Simulation summary

an adlayer of acac on Al-terminated Ni2Al3(10-11), 1.93 nm² cell, acac: acetylacetonate by rev-vdW-DF2 (remark: at best metastable in rev-vdW-DF2; a forced packing, past saturation) -> work function (4.1 per nm²) 2.54 eV, mean Bader charge per adsorbate (4.1 per nm²) -1.75 e
ScAl [Pm-3m], free-standing 0.76 nm diameter [100] nanowire, 8-atom Al4Sc4 repeat unit by r2SCAN meta-GGA (remark: this method missed its lab check on elements' work functions; magnetic here, unlike the bulk, perhaps spuriously) -> work function 3.66 eV
ZrN(100) from a bare start, with 4.8 N per nm² substituted, each by 3 Cl, lateral cell area of 0.84 nm² by r2SCAN+rVV10 (remark: a rebuilt layer, which a real surface needn't reach) -> work function 4.79 eV, change in work function from the unmodified surface 2.51 eV
platinum dialuminide [Fm-3m], free-standing 0.94 nm diameter [100] nanowire, 24-atom Al16Pt8 repeat unit by RPBE on rescaled r2SCAN geometries (remark: this method missed its lab check on elements' work functions) -> work function 3.98 eV